Simulation summary

orthorhombic beryllium silicon nitride, (010) face by r2SCAN meta-GGA → γ_surf 2.57 J/m²
AgBr₂ (P4/nmm), (103) face by r2SCAN+rVV10 (remark: perhaps lowered by a distortion) → γ_surf 0.20 J/m²
Y2Mo3O12 (C2/c), (11-1) surface by r2SCAN meta-GGA → γ_surf 0.63 J/m²
HgS (Pnma), (410) surface by r2SCAN+D4 → γ_surf 0.27 J/m²
ordered AgMg₂.₅Cd₁.₅I₉ (C2), (001) face by r2SCAN+rVV10 → γ_surf 0.10 J/m²
Cs2TlP7 (Cc), (001) surface by r2SCAN+rVV10 (remark: perhaps lowered by a distortion) → γ_surf 0.24 J/m²
TiNiCu₂ (I4/mmm), (111) face, without spin polarization by r2SCAN meta-GGA → γ_surf 2.10 J/m²
NiAs-type magnesium telluride, (101̄1) face by r2SCAN meta-GGA → γ_surf 0.44 J/m²